Calculated properties

Calculations on Li₂Hf(BO₃)₂ [P3̄] with r²SCAN+rVV10 yield an EFG V_zz (Li) of 0.31 ×10²¹ V/m², a Li quadrupolar asymmetry parameter η_Q of 0.00, a Li NQCC (absolute value) of 0.304 MHz, a max. NQR freq. (Li) of 0.152 MHz, an EFG V_zz (Hf) of -7.68 ×10²¹ V/m² and a Hf quadrupolar asymmetry parameter η_Q of 0.00. Calculations on SnSb₂F₈ [C2/m] with r²SCAN+rVV10 yield a minimum Sb–F interatomic distance of 2.01 Å and a minimum Sn–F interatomic distance of 2.29 Å. With r2SCAN, we obtain for CaRu2CP [Cmcm] a minimum Ru–C interatomic distance of 1.84 Å, a minimum Ru–P interatomic distance of 2.42 Å and a minimum Ca–C interatomic distance of 2.64 Å. Calculations on C₁₁H₁₆BrN [P2₁] with HSE06 yield a computed minimum vertical gap between the valence and conduction bands of 5.02 eV and a computed band gap including spin-orbit coupling of 4.90 eV. Calculations on HfPd₅ [Cmmm] with r2SCAN yield an average atomic basin volume of hafnium from Bader analysis of 12.1 Å³ and an average atomic basin volume of palladium from Bader analysis of 16.2 Å³. With r2SCAN, we obtain for Ti₂Co [I4/mmm] a magnetic moment per atom of 0.19 μB per atom. With r2SCAN, we obtain for TaFe₂Pt₈ [C2/m] a ρλ along the worst axis of 21.6 ×10⁻¹⁶ Ω m² and a spin polarization of the current of 12 %. With r2SCAN, we obtain for Ca₂GaAl₇ [P4mm] a real permittivity ε′ at 633 nm of 8.6 and an imaginary dielectric function ε_2(633 nm) of 34. Calculations on Ca₈Al₂Bi [Immm] with r2SCAN yield a magnetic moment per atom of 0.15 μB per atom. With r2SCAN, we obtain for Mn₂CoGaC [P4/mmm] an EFG V_zz (Mn) of -9.71 ×10²¹ V/m², a Mn quadrupolar asymmetry parameter η_Q of 0.22, a Mn NQCC (absolute value) of 77.5 MHz, a max. NQR freq. (Mn) of 23.0 MHz, an EFG V_zz (Co) of -9.40 ×10²¹ V/m² and a Co quadrupolar asymmetry parameter η_Q of 0.00. Calculations on Sr₆AgSi₂ [Immm] with r2SCAN yield a ρλ along the worst axis of 94.7 ×10⁻¹⁶ Ω m² and a spin polarization of the current of -3 %. With r2SCAN, we obtain for NiSi₃ [P2₁/m] a ⟨ε_2^inter⟩ (800–2500 nm) of 38.